DFT results

## freestanding (001)-oriented ZrO2 thin film 6 cation layers thick, cut from the ferroelectric orthorhombic Pca2_1 phase, polar axis c, with 1 × (3 O replaced by 2 N) on each face per 27 Å² cell, faces named by its polarization as cut
r2SCAN+rVV10 results
remark: not checked against measurements; the film left that phase as it relaxed, and what it became depends on the search
mean bond length of N bound to 4 cations (inside the film): 2.13 Å
mean Bader charge of N bound to 4 cations (inside the film): -1.68 e

## amorphous In-Ga-Zn oxide (In:Ga:Zn = 5:1:3), metal atom (of those within 4 Å) whose 1s level changes most at an O vacancy (charge +2)
HSE06 ΔSCF on r2SCAN geometries results
remark: not checked against measurements; a learned potential made the glass; without the cell's charged background, about 0.2 eV higher per unit of positive charge; some sites aren't minima in HSE06; some sites include a lasting rearrangement of the glass
In 3d ⟨ΔE_b⟩ over 10 In sites (zero at the mean In binding energy of the film without defects): 0.42 eV
lowest In 3d binding energy shift among 10 In sites with respect to the In average in the defect-free film: 0.15 eV
highest In 3d core-level shift among 10 In sites, relative to the mean In 3d binding energy of the defect-free film: 1.15 eV

## amorphous In-Ga-Zn-O (In:Ga:Zn = 1:1:2), O atom (bonded to 1 In, 1 Ga and 2 Zn; 3.46 Å from the defect) at an O vacancy holding one H (charge +1; as H on metal; the missing O was bonded to 3 In and 1 Zn; nearest metals Zn at 1.9 Å, In at 2.2 Å, In at 2.3 Å, In at 2.7 Å and Zn at 3.6 Å)
HSE06 on r2SCAN geometries results
remark: such values missed their lab check; a learned potential made the glass; includes a lasting rearrangement of the glass
nuclear quadrupole coupling constant C_Q of ¹⁷O: -1.86 MHz

## reaction MoO2Br2(g) + 3 SiH3CH3(g) → MoSi2(s) + SiBr2(g) + 2 CO(g) + 15/2 H2(g) + CH3(g)
RPBE//rev-vdW-DF2 results
remark: this method missed its lab check, putting depositions too far uphill
E_elec(products) − E_elec(reactants): 6.18 eV
Δ_rG at 200 °C, p_i = 1 bar for every gas: 0.99 eV
Δ_rG at 300 °C, p_i = 1 bar for every gas: 0.10 eV
Δ_rG at 400 °C, p_i = 1 bar for every gas: -0.81 eV

## amorphous SiO2 surface with an OH density of 4.1 nm⁻², reaction [C2H2N3]* + HfCp(NMe2)3 → NMe2* + [C2H2N3]Hf(C5H5)(NMe2)2 (HfCp(NMe2)3 = (cyclopentadienyl)tris(dimethylamido)hafnium) at a full inhibitor layer of 1,2,4-triazole (bound by triazole + OH* → C2H2N3* + H2O; 3.4 per nm²), 1.45 nm² surface unit cell
ωB97M-V//r2SCAN+rVV10 results
remark: not checked against measurements; one patch of a glass that a learned potential made; the separated products may be too high; the slab has a lower form
reaction energy from the separated reactants to the separated products: -0.72 eV

## dissociative electron capture by gaseous NH2OH to give HONH + H⁻, parent molecule: hydroxylamine
PBE0-D3(BJ)//ωB97X-D3(BJ) results
remark: not checked against measurements
minimum energy thermochemically required for the reaction at 0 K: 2.82 eV

## SiMe3(NMe2) adsorbed on hydroxylated β-Ga2O3(010), with 5.8 terminal OH and 5.8 bridging OH per nm², undissociated, 0.73 molecules/nm²
r2SCAN+rVV10 results
q_ads (Bader, net): 0.07 e
vacuum level shift upon adsorption: -0.33 eV

## reaction [Sr(H2O)9]²⁺ + C2H6O7P2²⁻ ⇌ [Sr(C2H6O7P2)(H2O)5] + 4 H2O in aqueous solution, ligand, in any protonation state: 1-hydroxyethane-1,1-diphosphonate
PBE0-D3(BJ)/SMD//B3LYP-D4 with no outer waters results
remark: the same calculation in ωB97M-V/SMD missed its lab check; the method's mean absolute error on like measurements is 8.8 log units
log10 of the association constant at 25 °C: 12.2